Task: estimate the r2SCAN result for Fe2AsS3 (Pm).
Answer: g(E_F) 0.073 per eV per atom

Q: What does r2SCAN give for ScIr5Al4 (P4/mmm)?
A: The plasma energy is 5.04 eV, the rms Fermi velocity ⟨v_F²⟩^(1/2) is 6.84 ×10⁵ m/s, the product of electrical resistivity ρ and carrier mean free path λ is 16.4 ×10⁻¹⁶ Ω m², the lowest plasma frequency ω_p is 4.35 eV, the maximum plasma frequency is 5.36 eV and the product of bulk resistivity and mean free path (ρ_0λ) along the optimal axis is 14.6 ×10⁻¹⁶ Ω m².

Q: What does r2SCAN give for Y12Ni6Pt (Im-3)?
A: The ΔH_f is -0.35 eV/atom.

Q: What does r2SCAN give for Sc2TaFe (P4mm)?
A: The N(E_F) including spin-orbit coupling is 0.99 per eV per atom and the cohesive energy including spin-orbit coupling is 4.98 eV/atom.